r2SCAN-D4//ωB97X-D3(BJ) gives the reaction WO₂H(g) + e⁻ → W(O)H⁺(g) + O(g) + 2e⁻ (remark: not checked against measurements) a thermochemical threshold energy at 0 K of 15.50 eV.
harmonic transition-state theory on optB88-vdW//rev-vdW-DF2 predicts that the reaction CH2CC* + O* → CHCC* + OH* on Mo(321) (remark: the same calculation in rev-vdW-DF2 missed its lab check on barriers) has a log10 of the forward rate constant in s⁻¹ (200 °C, per site at unit coverages) of -2.0, a log10 of the forward rate constant in s⁻¹ (300 °C, per site at unit coverages) of 0.6, a log10 of the forward rate constant in s⁻¹ (400 °C, per site at unit coverages) of 2.4 and a log10 of the backward rate constant in s⁻¹ (300 °C, per site at unit coverages) of 2.6.